First-principles data

Calculations on Hg3SnSeTe3 in P4/mmm with PET-OMAD-S (machine-learned potential) yield an E_f of -0.12 eV per atom. Calculations on the copper barium fluoride CuBaF₃ in Pm3̄m with DFT-LDA (remark: doubtful: it includes the strain energy of another functional's geometry) yield an E_f of -2.68 eV per atom.